Simulation summary

compound	functional	remark	ΔE_rxn (species adsorbed separately) [eV]
splitting of CCHCH2CCCHCHC* into co-products CCHCH2CC* and CHCHC* on the (0001) face of ruthenium	RPBE//rev-vdW-DF2	not checked against measurements	0.13
HI* → H* + I* on Ni-terminated δ-Ni2Si(100) (b < a < c setting)	RPBE//rev-vdW-DF2	not checked against measurements	-1.36